Computed values

Q: What does an independent-particle absorption spectrum (r2SCAN, shifted to HSE06's gap) give for orthorhombic SrBr2O4 (Fddd, No. 70) (gap: HSE06, wavelength: 589, thickness: 500)?
A: The Abbe number is 21.7.

Q: What does an independent-particle absorption spectrum (r2SCAN, shifted to HSE06's gap) give for monoclinic RbBe2F5 (C2, No. 5) (gap: HSE06, wavelength: 589, thickness: 500)?
A: The Abbe number is 131.5.

Q: What does an independent-particle absorption spectrum (r2SCAN, shifted to HSE06's gap) give for orthorhombic Ge2SiC3 (Cmc2_1, No. 36) (gap: HSE06, wavelength: 589, thickness: 500)?
A: The Abbe number is 26.5.

Q: What does an independent-particle absorption spectrum (r2SCAN, shifted to HSE06's gap) give for monoclinic AlHS2 (Cc, No. 9) (gap: HSE06, wavelength: 589, thickness: 500)?
A: The Abbe number is 25.6.